formula  symmetry  case  functional  result
AgMg(SO4)2  C2/m  -  DFT (r2SCAN)  V/N 12 Å3/atom
SbYZr  #139  element: F  r2SCAN+rVV10  average F binding energy at interstitial sites 5.21 eV per atom; volume expansion upon F insertion 7.6 %; moles of F atoms taken up per mole of host formula units 1; ΔE vs. competing phases (F-filled host) 161 meV/atom; average binding energy per inserted F atom 5.21 eV
Be2CSi2Th3  #166  -  DFT (r2SCAN)  density 8.49 g/cc; cohesive energy (E_coh) 5.92 eV per atom; density of states at the Fermi level 0.20 per eV per atom
O8PaTh3  #166  -  hybrid DFT (HSE06)  theoretical band gap 2.0 eV
WBrCl2  Cmcm  -  r2SCAN+U+rVV10  density 5.18 g/cc; E_compound − E_competing phases 27 meV/atom
CuHfSn  #186  -  DFT (PBE)  bulk modulus K 108 GPa
Na2CdSe2  Pbcn  -  hybrid DFT (HSE06)  theoretical minimum direct energy gap 2.35 eV
AcPt2  #141  -  DFT (r2SCAN)  total magnetic moment per atom 0.0 μB per atom
CuGaLa2O6  #14  -  DFT (r2SCAN)  total magnetic moment per atom 0.0 μB per atom
TaMnGe  P-62m  -  DFT (PBE)  V/N 15 Å3/atom
N2NbTi  #141  -  DFT (r2SCAN)  rigidity modulus 169 GPa; Young modulus 430 GPa
tetragonal ClLaO  #129  -  hybrid DFT (HSE06)  theoretical minimum direct energy gap 5.61 eV